Simulation summary

- am-Al2O3 with a surface OH concentration of 7.2 per nm², surface Al atom (bonded to 4 O, and to N of the adsorbate; 1.7 Å below the adsorbate-free surface's top heavy atom) beside intact adsorbed trimethyl(pyrrolidino)silane, coverage 0.90 per nm²: r²SCAN ΔSCF on r²SCAN+rVV10 geometries (remark: its lab check passed, but had no case like this; one small patch, and a learned potential made the glass; the surface is metastable, as it has a lower form; its calibration, in a metal, may not carry over; a bond of the surface opens) binding energy E_b of the aluminum 2p3/2 level with respect to the vacuum level of the surface without adsorbates (calibrated to one measured line) 79.97 eV